Computed values

PET-MAD-S 1.6 (machine-learned potential) run on Ti2BiSb3 (space group Fmm2) finished: volume = 23 A^3/atom
r2SCAN run on VNiIrPt (space group Pmmm) (remark: doubtful) finished: volume = 13 A^3/atom